{"formula": "Sc₅Ge₃", "sg": "P6₃/mcm", "xc": "DFT (r2SCAN)", "intraband plasma energy at the r2SCAN level [eV]": 1.71, "r2SCAN resistivity of a square wire of width 8 nm at 300 K [micro-ohm cm]": 111.2, "phonon contribution to the resistivity at 77 K (Ziman formula, r2SCAN meta-GGA) [micro-ohm cm]": 11.21, "Drude relaxation time at 300 K (r2SCAN) [fs]": 19.4, "temperature coefficient of resistivity (TCR) due to electron-phonon scattering at 300 K [% per K]": 0.376, "ρ_max/ρ_min over crystal directions in r2SCAN": 1.03}
{"formula": "VW₇", "sg": "P4/mmm", "xc": "the bands' velocities (r2SCAN, with PBEsol's spin-orbit correction)", "intraband plasma energy at the r2SCAN level [eV]": 5.81}
{"formula": "Zr₃Cu₄Si₄", "sg": "Immm", "xc": "DFT (r2SCAN)", "intraband plasma energy at the r2SCAN level [eV]": 3.46, "r2SCAN resistivity of a square wire of width 8 nm at 300 K [micro-ohm cm]": 50.9, "phonon contribution to the resistivity at 77 K (Ziman formula, r2SCAN meta-GGA) [micro-ohm cm]": 7.26, "Drude relaxation time at 300 K (r2SCAN) [fs]": 8.9, "temperature coefficient of the phonon-limited resistivity at 300 K in r2SCAN [% per K]": 0.370, "resistivity anisotropy ρ_max/ρ_min": 1.64}
{"formula": "alpha-Ta₂C", "sg": "P3̄m1", "xc": "DFT (r2SCAN)", "intraband plasma energy at the r2SCAN level [eV]": 3.85, "r2SCAN resistivity of a square wire of width 8 nm at 300 K [micro-ohm cm]": 38.4, "phonon contribution to the resistivity at 77 K (Ziman formula, r2SCAN meta-GGA) [micro-ohm cm]": 1.83, "Drude relaxation time at 300 K (r2SCAN) [fs]": 23.8, "temperature coefficient of the phonon-limited resistivity at 300 K in r2SCAN [% per K]": 0.408, "resistivity anisotropy ρ_max/ρ_min": 1.26}
{"formula": "ordered Hf₀.₈Ti₀.₂N", "sg": "R3̄m", "xc": "the bands' velocities (r2SCAN, with PBEsol's spin-orbit correction)", "intraband plasma energy at the r2SCAN level [eV]": 7.37}
{"formula": "Hf₆N₅", "sg": "C2/m", "xc": "DFT (r2SCAN)", "intraband plasma energy at the r2SCAN level [eV]": 4.05, "r2SCAN resistivity of a square wire of width 8 nm at 300 K [micro-ohm cm]": 50.7, "phonon contribution to the resistivity at 77 K (Ziman formula, r2SCAN meta-GGA) [micro-ohm cm]": 5.04, "Drude relaxation time at 300 K (r2SCAN) [fs]": 7.5, "temperature coefficient of the phonon-limited resistivity at 300 K in r2SCAN [% per K]": 0.420, "resistivity anisotropy ρ_max/ρ_min": 1.47}
{"formula": "HfPdAu₂", "sg": "Pmmn", "xc": "the bands' velocities (r2SCAN, with PBEsol's spin-orbit correction)", "intraband plasma energy at the r2SCAN level [eV]": 4.15}
{"formula": "Ti4GaN2", "sg": "Cmcm", "xc": "DFT (r2SCAN)", "intraband plasma energy at the r2SCAN level [eV]": 3.07, "r2SCAN resistivity of a square wire of width 8 nm at 300 K [micro-ohm cm]": 26.4, "phonon contribution to the resistivity at 77 K (Ziman formula, r2SCAN meta-GGA) [micro-ohm cm]": 2.95, "Drude relaxation time at 300 K (r2SCAN) [fs]": 14.4, "temperature coefficient of the phonon-limited resistivity at 300 K in r2SCAN [% per K]": 0.431, "ρ_max/ρ_min over crystal directions in r2SCAN": 4.07}
{"formula": "Ca₂Cu₇Al₃", "sg": "P2/m", "xc": "DFT (r2SCAN)", "intraband plasma energy at the r2SCAN level [eV]": 5.83, "r2SCAN resistivity of a square wire of width 8 nm at 300 K [micro-ohm cm]": 14.6, "phonon contribution to the resistivity at 77 K (Ziman formula, r2SCAN meta-GGA) [micro-ohm cm]": 1.69, "Drude relaxation time at 300 K [fs]": 12.4, "temperature coefficient of the phonon-limited resistivity at 300 K in r2SCAN [% per K]": 0.370, "ρ_max/ρ_min over crystal directions in r2SCAN": 1.89}
{"formula": "Hf₄C₃N", "sg": "R3̄m", "xc": "DFT (r2SCAN)", "intraband plasma energy at the r2SCAN level [eV]": 4.70, "r2SCAN resistivity of a square wire of width 8 nm at 300 K [micro-ohm cm]": 32.5, "phonon contribution to the resistivity at 77 K (Ziman formula, r2SCAN meta-GGA) [micro-ohm cm]": 1.18, "Drude relaxation time at 300 K (r2SCAN) [fs]": 16.5, "temperature coefficient of resistivity (TCR) due to electron-phonon scattering at 300 K [% per K]": 0.489, "ρ_max/ρ_min over crystal directions in r2SCAN": 1.91}
{"formula": "Ti10In3Sb3", "sg": "P-62m", "xc": "the bands' velocities (r2SCAN, with PBEsol's spin-orbit correction)", "intraband plasma energy at the r2SCAN level [eV]": 1.88}
{"formula": "Zr10In3Sb3", "sg": "P-62m", "xc": "the bands' velocities (r2SCAN, with PBEsol's spin-orbit correction)", "intraband plasma energy at the r2SCAN level [eV]": 2.23}
{"formula": "Zr2Ge", "sg": "I4/mcm", "xc": "DFT (r2SCAN)", "intraband plasma energy at the r2SCAN level [eV]": 3.73, "r2SCAN resistivity of a square wire of width 8 nm at 300 K [micro-ohm cm]": 17.9, "phonon contribution to the resistivity at 77 K (Ziman formula, r2SCAN meta-GGA) [micro-ohm cm]": 2.90, "Drude relaxation time at 300 K (r2SCAN) [fs]": 16.5, "temperature coefficient of the phonon-limited resistivity at 300 K in r2SCAN [% per K]": 0.368, "ρ_max/ρ_min over crystal directions in r2SCAN": 2.77}
{"formula": "Cu₄Zn₃Ga₂", "sg": "R3̄m", "xc": "DFT (r2SCAN)", "intraband plasma energy at the r2SCAN level [eV]": 8.04, "r2SCAN resistivity of a square wire of width 8 nm at 300 K [micro-ohm cm]": 17.1, "phonon contribution to the resistivity at 77 K (Ziman formula, r2SCAN meta-GGA) [micro-ohm cm]": 1.31, "Drude relaxation time at 300 K (r2SCAN) [fs]": 10.8, "temperature coefficient of the phonon-limited resistivity at 300 K in r2SCAN [% per K]": 0.352, "ρ_max/ρ_min over crystal directions in r2SCAN": 1.25}
{"formula": "Ti₂ReB₂", "sg": "P4/mbm", "xc": "DFT (r2SCAN)", "intraband plasma energy at the r2SCAN level [eV]": 3.95, "r2SCAN resistivity of a square wire of width 8 nm at 300 K [micro-ohm cm]": 18.5, "phonon contribution to the resistivity at 77 K (Ziman formula, r2SCAN meta-GGA) [micro-ohm cm]": 0.57, "Drude relaxation time at 300 K (r2SCAN) [fs]": 27.5, "temperature coefficient of the phonon-limited resistivity at 300 K in r2SCAN [% per K]": 0.469, "resistivity anisotropy ρ_max/ρ_min": 2.96}
{"formula": "Sc₂MgO", "sg": "R3̄m", "xc": "DFT (r2SCAN)", "intraband plasma energy at the r2SCAN level [eV]": 3.09, "r2SCAN resistivity of a square wire of width 8 nm at 300 K [micro-ohm cm]": 66.3, "phonon contribution to the resistivity at 77 K (Ziman formula, r2SCAN meta-GGA) [micro-ohm cm]": 4.56, "Drude relaxation time at 300 K (r2SCAN) [fs]": 10.3, "temperature coefficient of the phonon-limited resistivity at 300 K in r2SCAN [% per K]": 0.406, "ρ_max/ρ_min over crystal directions in r2SCAN": 1.29}